We ran optB86b-vdW on α-lead monoxide (#129) and found that its lowest optical phonon at the zone centre (negative if imaginary) is 82.49 cm⁻¹.